Computed values

Sr2CrGeO6 [Fm-3m] by r2SCAN meta-GGA => total magnetic moment per atom 0.20 μB per atom